DFT results

Ba2BiTaO6 (C2/m) (-3% uniaxial strain along [010]) was studied in GGA-PBEsol (remark: doubtful), where its hole mass (harmonic mean over directions) equals 0.431 m_e. Within GGA-PBEsol, orthorhombic MgO$_4$Zn$_3$ (Pmc2$_1$) (+3% shear deformation between [010] and [001]) is found to have a hole mass (harmonic mean over directions) of 0.743 m_e, an energy relative to the unstrained cell of 1.278 meV/atom and a shear stress of 1.149 GPa. Within rMGGAC, rhombohedral RbSbTe$_2$ (R3m) is found to have a hole mass (harmonic mean over directions) of 0.933 m_e. tetragonal FeGa$_3$ (P4$_2$/mnm) (uniaxial ε_[100] = +1.5%, ε$_⊥$ = 0) was studied in GGA-PBEsol, where its hole mass (harmonic mean over directions) equals 1.277 m_e, its energy relative to the unstrained cell equals 2.246 meV/atom and its uniaxial stress, positive in tension equals 3.119 GPa. trigonal BeCdHgSe$_3$ (P3m1) (biaxially strained by -0.5% in the (0001) plane) was studied in GGA-PBEsol (remark: doubtful: the gap is so narrow that the bands may be inverted), where its hole mass (harmonic mean over directions) equals 0.096 m_e. monoclinic C$_6$F$_4$I$_2$ (P2$_1$/c) (biaxially strained by +1% in the (001) plane) was studied in r2SCAN+D3(BJ), where its hole mass (harmonic mean over directions) equals 1.847 m_e. tetragonal CdPb$_4$S$_5$ (I4/mmm) was studied in r²SCAN, where its hole mass (harmonic mean over directions) equals 0.256 m_e. AlGaO3 (C2/c) (+1.6% biaxial strain in the (001) plane) was studied in r²SCAN, where its hole mass (harmonic mean over directions) equals 2.082 m_e, its energy relative to the unstrained cell equals 4.941 meV/atom and its mean in-plane stress, positive in tension equals 5.239 GPa. Within GGA-PBEsol, orthorhombic HgMgTe$_3$Zn (Imm2) (+5.4% shear deformation between [010] and [001]) is found to have a hole mass (harmonic mean over directions) of 0.181 m_e, an energy relative to the unstrained cell of 5.829 meV/atom and a shear stress of 1.085 GPa. Within r²SCAN, monoclinic B$_2$BaNa$_2$O$_6$Sr (Cm) (biaxially strained by -1% in the (100) plane) (remark: doubtful) is found to have a hole mass (harmonic mean over directions) of 2.124 m_e. Within AM05, wurtzite ZnTe (P63mc) (+1% uniaxial strain along [11-20]) is found to have a hole mass (harmonic mean over directions) of 0.239 m_e, an energy relative to the unstrained cell of 0.545 meV/atom and a uniaxial stress, positive in tension of 0.638 GPa. Measurements on unstrained ZnTe (zincblende, F-43m) find a hole mass of 0.65 m_e (300 K). Within rev-vdW-DF2, trigonal AlGeHSr (P3m1) (biaxially strained by +2% in the (10$\bar{1}$0) plane) is found to have a hole mass (harmonic mean over directions) of 0.270 m_e, an energy relative to the unstrained cell of 4.739 meV/atom and a mean in-plane stress, positive in tension of 1.862 GPa. Within GGA-PBEsol, monoclinic MgSc$_2$Se$_2$Te$_2$ (C2) (remark: doubtful) is found to have a hole mass (harmonic mean over directions) of 1.821 m_e. Within mBJ, triclinic Bi$_2$O$_5$S (P1) is found to have a hole mass (harmonic mean over directions) of 1.114 m_e. rhombohedral Ni$_2$O$_6$SnZr (R3) (ferromagnetic order) was studied in HLE17 (remark: doubtful), where its hole mass (harmonic mean over directions) equals 2.140 m_e. tetragonal CdSe$_5$Zn$_4$ (I$\bar{4}$m2) (at the lattice parameters of PbZn$_4$Se$_5$) was studied in TASK, where its hole mass (harmonic mean over directions) equals 0.356 m_e. Within vdW-DF-cx, monoclinic AsBrTe (P2$_1$/m) is found to have a hole mass (harmonic mean over directions) of 0.898 m_e, a shear modulus (Hill average) of 15.16 GPa, a Young's modulus (Hill average) of 38.87 GPa, an energy relative to the C2/m structure of -5.22 meV/atom and a Poisson's ratio (Hill average) of 0.282. Within TM, rhombohedral O$_{12}$Ti$_3$Y$_4$ (R$\bar{3}$) is found to have a hole mass (harmonic mean over directions) of 1.017 m_e. Within r²SCAN, K3MgZn2P3O12 (C2) (remark: doubtful) is found to have a hole mass (harmonic mean over directions) of 5.576 m_e. rhombohedral HgPb$_4$SSe$_4$ (R3m) was studied in LDA, where its hole mass (harmonic mean over directions) equals 0.562 m_e. monoclinic C$_5$H$_8$NO$_3$PS (P2$_1$/c) (at p = 3 GPa) was studied in TASK, where its hole mass (harmonic mean over directions) equals 3.999 m_e. tetragonal Mg$_4$PbS$_3$Se$_2$ (I4mm) was studied in r2SCAN-L, where its hole mass (harmonic mean over directions) equals 1.061 m_e. alpha-NiMoO4 (C2/m) was studied in r²SCAN (remark: doubtful), where its hole mass (harmonic mean over directions) equals 2.755 m_e. Within N12, rhombohedral F$_6$PdSr (R$\bar{3}$m) (remark: doubtful) is found to have a hole mass (harmonic mean over directions) of 4.839 m_e.